Simulation summary

| Compound | Case | Functional | Remark | Surface binding energy of the solute relative to a substitutional site in bulk Ru, negative for binding, at the most stable site on either fracture surface [eV] |
|---|---|---|---|---|
| S impurity at the (11-21) symmetric tilt boundary with [1-100] tilt axis in hexagonal close-packed Ru | one solute atom per 0.84 nm² | r2SCAN meta-GGA | not checked against measurements; the host has moments that may be an artifact | -4.99 |